At the r2SCAN+SOC level, SrCa3Cl4Br4 (space group Cm) (remark: doubtful: it includes the strain energy of another functional's geometry) shows a ΔH_mix relative to SrClBr (P21/m) and CaClBr (P21/m) of 4.048 meV per atom.